First-principles data

crystal; space group; theory; area-weighted surface energy of the Wulff shape (MLIP-relaxed slabs, no DFT relaxation) [J/m2]; relative area of the predominant {hkl} family on the equilibrium crystal shape (ECS), from MLIP-optimized slabs without DFT reoptimization [%]; flatness of the equilibrium crystal shape from slabs relaxed with a machine-learning potential rather than DFT; equilibrium morphology elongation (slabs optimised with an ML potential, not with DFT); sphericity of the equilibrium crystal shape from slabs relaxed with a machine-learning potential rather than DFT
Bi6RuO12; P-1; a learned potential, on slabs that it relaxed and DFT didn't; 0.531; 20; 1.1; 1.16; 0.91
CuAlSnS₄; Imma; a learned potential, on slabs that it relaxed and DFT didn't; 0.70; 24; 1.016; 1; 0.93